As_Si at the (110) twin boundary of MnP-type NiSi, solute concentration at the boundary of 1 atom/0.68 nm² | RPBE (remark: not checked against measurements) | segregation energy at the most stable site, relative to a substitutional site in bulk NiSi (negative = favorable segregation): -0.14 eV